First-principles data

MeOH adsorbed on hydroxylated MgO(111), with 13.1 bridging OH per nm² (coverage 1.09 per nm², intact) was studied in ωB97M-V//r2SCAN+rVV10 (remark: not checked against measurements), where its adsorption energy (negative if bound) equals -0.53 eV. aqueous-phase scission of the silicon–nitrogen bond in SiF3-NHCH3 (a molecular model for SiCN) by the OH⁻ ion (3 additional explicit water molecules, 1 M etchant, associative mechanism) was studied in ωB97M-V/SMD//B3LYP-D4 (remark: this method missed its lab check; ωB97M-V's Si-N barriers are far below those from measured etch rates), where its gas-phase electronic part of the Gibbs energy barrier at 25 °C equals 100.5 kJ/mol, its continuum solvation part of the Gibbs energy barrier at 25 °C equals -42.5 kJ/mol, its zero-point part of the Gibbs energy barrier at 25 °C equals -15.6 kJ/mol, its thermal enthalpy part of the Gibbs energy barrier at 25 °C equals -0.8 kJ/mol and its entropic (-TΔS) part of the Gibbs energy barrier at 25 °C equals -1.1 kJ/mol. Within r2SCAN+rVV10, the band of the bend of NH bonded to two Hf and Si (mixed with the Si-N stretch of NH bonded to two Hf and Si; rock of CH3 bonded to Si; the lower in wavenumber of 2 such; 2 modes per cell) at the reacting site after the step N-H* + SiMe3(NMe2) → N-SiMe3* + HNMe2 on aminated monoclinic HfO2(001), with 3.8 bridging NH2 and 3.8 bridging OH per nm² (1.1 nm² cell) (remark: such values missed their lab check in r2SCAN+rVV10; the product may have lower forms) is found to have a harmonic wavenumber (intensity-weighted mean) of 813 cm-1. Within RPBE//rev-vdW-DF2, the reaction Al(CH3O)(CH3)* → Al(CH3O)* + CH3* on Al-terminated D023-ZrAl3(110) (remark: this method puts whole depositions too far uphill) is found to have a reaction energy (each species adsorbed separately) of 0.78 eV. Vacancy-assisted rhodium migration in orthorhombic Ni2Si (dinickel silicide) [#62] (Ni-substitutional, in a pair with V_Ni, axes chosen so that c > a > b) was studied in optB86b-vdW on r2SCAN geometries (remark: not checked against measurements; activation energies built on it missed their lab check), where its migration barrier (along [010]) equals 1.16 eV, its upper bound on the migration barrier (within the (100) plane) equals 1.73 eV, its upper bound on the migration barrier (in all three dimensions) equals 1.95 eV and its top of the highest hop in which the guest moves (above the lowest guest-vacancy pair) equals 1.13 eV. An ordered monolayer of the thiol C12H10S (R-SH → RS* + ½ H2, R = biphenyl-4-yl) on bare Ni(111) substrate (packing density 3.21 molecules/nm², 1 per supercell) was studied in rev-vdW-DF2 (remark: not checked against measurements), where its reaction energy per molecule (from the uncoated surface and the gas, negative if favourable) equals -2.41 eV, its reaction energy per area (from the uncoated surface and the gas, negative if favourable) equals -7.7 eV/nm² and its work function of the uncoated surface equals 5.36 eV. The reaction N-H* + SiCl4 → N-SiCl3* + HCl (first ligand exchange) on TiN(111) capped by a complete NH layer occupying the next N layer's sites (lateral cell area of 0.93 nm²) was studied in transition-state theory on rev-vdW-DF2//r2SCAN+rVV10 (remark: r2SCAN+rVV10 missed its lab check on barriers; a higher saddle may lie on the way), where its log10 of the rate of crossing the barrier in s⁻¹ (from the gas at 1 Torr, per free site, 100 °C) equals -8.7, its log10 of the rate of crossing the barrier in s⁻¹ (from the gas at 1 Torr, per free site, 200 °C) equals -6.7, its log10 of the rate of crossing the barrier in s⁻¹ (from the gas at 1 Torr, per free site, 300 °C) equals -5.3, its log10 of the rate of crossing the barrier in s⁻¹ (from the gas at 1 Torr, per free site, 400 °C) equals -4.3, its log10 of the rate constant of crossing the barrier in s⁻¹ (from the adsorbed state, 100 °C) equals -1.9 and its log10 of the rate constant of crossing the barrier in s⁻¹ (from the adsorbed state, 200 °C) equals 1.0. The reaction O-H* + Al2Me6 → O-Al2Me5* + CH4 (first ligand exchange) on hydroxylated α-Al2O3(0001), with 15.3 bridging OH per nm² (1.37 nm² cell) was studied in r2SCAN+rVV10 (remark: a bond of the adsorbed molecule has already changed; that state lies past the path's highest saddle), where its zero-point correction to the adsorption energy before reaction equals 0.00 eV.